DFT results

compound	symmetry	system	theory	result	expt.
tetragonal Ba2 O6 Sn1 Ti1	P4/mmm, no. 123	+2.4% equibiaxial strain in (001)	PBEsol	E_strain 14.34 meV atom⁻¹; ⟨σ_∥⟩ (tension positive) 7.103 GPa	-
monoclinic Ge1 O12 Si4 Sn1	C2, no. 5	pressurized to 4 GPa	HSE06@PBE	calculated band-gap energy 5.7 eV	-
orthorhombic Ge2 Mo1 Si2 Ti1	F222, no. 22	-	PET-OMat-S (machine-learned potential)	E_form -0.4 eV/atom	-
trigonal As5 In6 P1	P3m1, no. 156	+2.4% equibiaxial strain in (0001)	LDA	V/N 28 A^3/atom	-
tetragonal Cr1 Mn1 Os1 Zr1	I4̄m2, no. 119	-	PET-OMat-S (machine-learned potential)	isotropic shear modulus μ (Hill approximation) 53.53 GPa; E_VRH 145.6 GPa; highest Γ-point phonon frequency of the simulation cell 270.8 cm-1; isotropic Poisson ratio (VRH) 0.360; longitudinal wave velocity of the polycrystalline aggregate 4.745 km s⁻¹; polycrystalline shear wave velocity 2.219 km s⁻¹	-
orthorhombic Au1 Co1 Sn2	Imm2, no. 44	-	PET-OMat-S (machine-learned potential)	isotropic shear modulus μ (Hill approximation) 27.29 GPa; E_VRH 74.75 GPa	-
cubic Ag2 Cd1 Li1	Fm3̄m, no. 225	-	PBE	wavenumber of the lowest-lying optical phonon at the Brillouin zone centre (negative if imaginary) 84.14 cm-1	-
tetragonal Mn1 Ni3	P4/mmm, no. 123	-	PET-OMat-S (machine-learned potential)	E_form 0.0 eV/atom	-
rocksalt caesium chloride	-	+1% [110] uniaxial strain	PBEsol	calculated minimum vertical band gap 4.947 eV	unstrained CsCl (Pm-3m): band gap = 8.4 eV (approximate, exciton absorption not clearly separated, optical absorption)
orthorhombic Al6 Ta1 Ti1	Cmmm, no. 65	-1.5% equibiaxial strain in (001)	PET-MAD-S 1.6 (machine-learned potential)	V/N 15 A^3/atom	-
tetragonal Br5 Cs3 Na2	I4/mmm, no. 139	-	PBE0	calculated band-gap energy 5.5 eV	-
orthorhombic As3 Ga1 In2	Imm2, no. 44	-	PBE	wavenumber of the lowest-lying optical phonon at the Brillouin zone centre (negative if imaginary) 52.47 cm-1	-
rhombohedral arsenous iodide	R3̄, no. 148	-0.8% [11̄00] uniaxial strain	rev-vdW-DF2	calculated minimum vertical band gap 1.937 eV	-
ZrTiSe4	-	sheet	revPBE	work function Φ 5.3 eV	-
PtPdNi2	Cm	spins alternating (100) planes	PBEsol	density of electronic states g(E) within roughly 0.2 eV on either side of the Fermi level 2.311 states/eV per atom; mean magnitude of the group velocity on the Fermi surface 1.821 10⁵ m/s; spin polarisation in the vicinity of the Fermi level -1.55 %; E − E(FM start) 61.11 meV per Ni atom	-
SnGeO4	-	sheet, +1.6% uniaxial strain along a shortest lattice vector	rigid-ion Morse (force field)	wavenumber of the lowest-lying optical phonon at the Brillouin zone centre (negative if imaginary) 122.0 cm-1	-